DFT results

InP in F-43m (in shear on (110) along [001], other stresses relaxed) was studied in r2SCAN meta-GGA, where its true stress in shear at 1.4% strain equals 0.64 GPa, its true stress in shear at 3.5% strain equals 1.61 GPa, its true stress in shear at 7% strain equals 3.20 GPa, its true stress in shear at 10.5% strain equals 4.82 GPa, its true stress in shear at 14% strain equals 6.41 GPa and its true stress in shear at 17.5% strain equals 8.01 GPa.
Within r2SCAN+rVV10, single Bi atom on freestanding pristine monolayer PtS2 in the 1T phase (at the top of the penetration barrier) is found to have an out-of-plane distance from the center plane of the sheet of 0.99 angstrom, a QB(Bi) of 1.27 e, a local magnetic moment on the Bi atom from Hirshfeld partitioning of 0.00 μ_B, a total magnetization of 1 μ_B, a d_min(Bi–S) of 2.60 angstrom and a d_min(Bi–Pt) of 2.71 angstrom.
An O atom (bonded to 2 In and 1 Zn at 1.89 to 2.18 Å) in amorphous In-Ga-Zn oxide (In:Ga:Zn = 1:3:2) (defect-free, quenched sample 1) was studied in r2SCAN with semicore states (remark: such values missed their lab check; a learned potential made the glass), where its ¹⁷O quadrupole coupling constant (C_Q) equals -2.12 MHz.
An N atom (bonded to 2 C and Sn, and to Al of the surface; N-C 1.47 Å, N-Sn 2.24 Å, N-surface Al 2.08 Å) of intact adsorbed Sn(NMe2)4 on bare, unpassivated (110) NiAl (areal coverage of 1.08 per square nanometer) was studied in r2SCAN on r2SCAN+rVV10 geometries (remark: partly dissociated, with a bond stretched by over 18%), where its N Bader charge (ground state) equals -1.38 e, its final-state partial charge on N from Bader analysis, including the charge of the core hole equals -1.27 e and its number of electrons gained by the adsorbate on core-hole formation from Bader analysis, which overestimates the charge transfer equals 0.58.